First-principles data

Within r2SCAN+rVV10, a gain peak (mostly the O-H stretch of OH bonded to Hf) in the infrared difference spectrum (after less before, reacting groups only, field normal to the surface, 20 cm-1 line width) of the step Hf-O-H* + SiH(NMe2)3 → Hf-O-SiH(NMe2)2* + HNMe2 (earlier: HfCl4 binds at O-H and loses Cl as HCl, then H2O replaces the grafted group's Cl with OH, releasing HCl (three times)) on α-cristobalite SiO2(101) with 4.9 single silanols per nm² (1.6 nm² cell) (remark: such values missed their lab check in r2SCAN+rVV10; the product may have lower forms) is found to have a harmonic wavenumber of 3894 cm-1.
gaseous ScCl2(NEt2)⁻ (doublet, anion of: dichloro(diethylamido)scandium) was studied in ωB97X-D3(BJ), where its Sc-Cl distance (center to ligand) equals 2.417 Å, its Sc-N distance equals 2.051 Å, its Cl-Sc-Cl angle equals 123 degrees, its smallest Cl-Sc-N angle equals 115 degrees and its largest Cl-Sc-N angle equals 122 degrees.
Within r²SCAN, an O vacancy with 2 N in place of 2 O beside it near the interface of amorphous Al2O3 on β-Ga2O3(-201) (1.1 Å on the β-Ga2O3 side of interface 1) (remark: one site in one model; the defect moves or rebonds away from this site; includes a wider rearrangement of the stack; the same calculation in HSE06 missed its lab check) is found to have a transition level above valence band of β-Ga2O3 (+1/0) of 1.70 eV.
the Y_Mo-V_Se defect pair in a free-standing 2H-MoSe2 monolayer was studied in rev-vdW-DF2 (remark: its spin or shape changed in this method; such values missed their lab check), where its transition level above valence band (-1/-2) equals 1.48 eV, its transition level below conduction band (-1/-2) equals 0.01 eV and its transition level relative to the vacuum level (-1/-2) equals -4.05 eV.
Within r2SCAN+rVV10, polar orthorhombic (Pca21) ZrO2 (clamped to the polar phase's (011) plane at +3% biaxial strain, in its own lowest orientation) (remark: not checked against measurements) is found to have a shortest edge of the pseudocubic cell of 5.074 Å, a middle edge of the pseudocubic cell of 5.114 Å and a longest edge of the pseudocubic cell of 5.429 Å.
The recoil ejection of O from the surface of hydroxylated monoclinic HfO2(-111) with 2.3 singly coordinated and 2.3 bridging OH groups per nm² (outward normal impulse on the oxygen atom, bound to the surface via 3 hafnium neighbors and recessed 1.75 Å from the highest atom, 1.31 nm² simulation cell at 0 K) was studied in r2SCAN molecular dynamics (remark: not checked against measurements), where its threshold recoil energy equals 10.5 eV and its ratio of the threshold recoil energy to the frozen-atom removal energy equals 1.08.
Within rev-vdW-DF2, the band of the C-C stretch of CH bonded to two C and Co (the lower in wavenumber of 2 such; one mode per cell) at the reacting site after the step CoCp(CO)2 → Co(C5H5)(CO)* + CO* on pristine Ir(111) slab (supercell cross-section 1.0 nm²) (remark: not checked against measurements; the product may have lower forms) is found to have an infrared intensity (per cell, field normal to the surface) of 0.1 km/mol.
Within r2SCAN+rVV10, the reaction Al-O + H2 → Al-H + H-O of one molecule with one Al-O bond in Zr2Al2O7 in the amorphous state (FS, typical bond of 1.83 Å, Al bonded to 5 O, leaving O to 2 Al and 1 Zr at 105° and 152° to it) (remark: a learned potential made the glass; other bonds change too) is found to have a distance from the attacked Al to the leaving O of 2.90 Å, a distance from the attacked Al to the molecule's attacking H of 1.81 Å, a distance from the molecule's attacking H to the transferred H of 2.15 Å and a distance from the leaving O to the transferred H of 0.98 Å.
the reaction Al(CH3)2Cl* → Al(CH3)Cl* + CH3* on Al-terminated RuAl(100) precovered with 2.5 Me-amd per nm² (1.61 nm² cell, Me-amd: N,N'-dimethylacetamidinate) was studied in rev-vdW-DF2 (remark: this method missed its lab check on clean surfaces' barriers; the layer rearranges into a higher form than its reference, and a lower one may exist), where its activation barrier from the adsorbed reactant equals 0.87 eV.
inward diffusion of F at the Co/Si-terminated CoSi(100) surface (the most weakly bound atom of an adsorbed layer of 5.1 F atoms/nm² (4 per cell), with the others left on the surface, from its most stable site up to 2.15 Å deep to that 2.15 to 4.3 Å deep) was studied in BEEF-vdW on rescaled rev-vdW-DF2 geometries (remark: not checked against measurements; the saddle leads to a state with a displaced host atom; not the effective barrier, as the route passes a lower minimum that would trap the atom), where its energy of the saddle point relative to the starting site (without zero-point energy) equals 1.40 eV.
Within LDA, a bilayer of SnSSe (Se-Sn-S from the bottom) on GaSe in AbbA AbC stacking (sites lettered from the bottom, anions in capitals, strained to a common lattice) (remark: not checked against measurements) is found to have an energy relative to AbbA BcA stacking of 65.74 meV per unit cell, an interlayer spacing between the facing atomic planes of 3.743 Å and an electrostatic potential step (vacuum above minus below) of -364.0 mV.
Within r2SCAN with semicore states, an O atom (bonded to 4 Ga at 1.92 to 2.23 Å) in In-Ga-O in the amorphous phase (In:Ga at. ratio 1:5) (defect-free, melt-quenched sample 5) (remark: such values missed their lab check; a learned potential made the glass) is found to have a quadrupole coupling C_Q of ¹⁷O of -2.51 MHz.
Within r²SCAN, Mg_{Ge} in alpha-quartz GeO2 (#152) (M_tot = 0 μ_B at q = 0, M_tot = 1 μ_B at q = -1, metastable state at q = 0) (remark: it has rearranged away from the named sites; a lower electronic state was found; from an extrapolated curve; such values missed their lab check) is found to have a relaxation energy (charge -1, from the geometry of charge 0) of 4.11 eV.
Within HSE06 ΔSCF on r2SCAN geometries, an O atom (neighbours Zn at 1.94 Å (which has 4 O), Zn at 1.95 Å (5 O), In at 2.08 Å (6 O), In at 2.45 Å (6 O)) in a-In–Ga–Zn–O with cation ratio In:Ga:Zn = 3:1:1 (defect-free, melt-quenched sample 6) (remark: not checked against measurements; a learned potential made the glass) is found to have a core-level O 1s binding-energy shift (relative to its element's mean in the defect-free film) of -0.39 eV.
Within HSE06 on r2SCAN geometries, a Zn atom (bonded to 5 O; 3.87 Å from the defect) at interstitial H (charge +1; as a hydroxyl; nearest metals Zn at 2.2 Å, In at 2.5 Å, Zn at 2.5 Å, In at 2.5 Å and In at 2.6 Å) in amorphous In-Ga-Zn oxide (In:Ga:Zn = 5:1:6) (remark: such values missed their lab check; a learned potential made the glass; the sign means little, as η is near 1) is found to have a quadrupole coupling C_Q of ⁶⁷Zn of -20.2 MHz.
Within rev-vdW-DF2, the reaction MoH2Cp2* → MoHCp2* + H* on Si-terminated tetragonal MoSi2(112) precovered with 3.0 (Cp) per nm² (1.65 nm² cell) (remark: this method missed its lab check on clean surfaces' barriers; the search may have missed a lower arrangement of the layer; it binds differently on the clean surface) is found to have an energy of the transition state less that on the clean surface, both relative to the gas of 0.75 eV.